Calculated properties

The band of the antisymmetric Si-O stretch of O bonded to two Si (mixed with the rock of CH3 bonded to N; one mode per cell) at the reacting site after the step O-SiMe3* + SiH(NMe2)3 → O-SiH(NMe2)2* + SiMe3(NMe2) (earlier: SiMe3(NMe2) binds at O-H and loses NMe2 as HNMe2) on (101)-oriented alpha-cristobalite SiO$_2$ with 4.9 Q3 Si-OH surface sites per nm² (1.6 nm² supercell) was studied in r2SCAN+rVV10 (remark: not checked against measurements; the product may have lower forms), where its IR intensity per cell from the dynamic dipole normal to the surface equals 190 km/mol.